Calculated properties

Ca₅N₂SeS (Cm) was studied in HSE, where its volume per atom equals 21 Å³ per atom. Within HSE12, BiFeO₄ (Cmmm) is found to have a volume per atom of 12 Å³ per atom.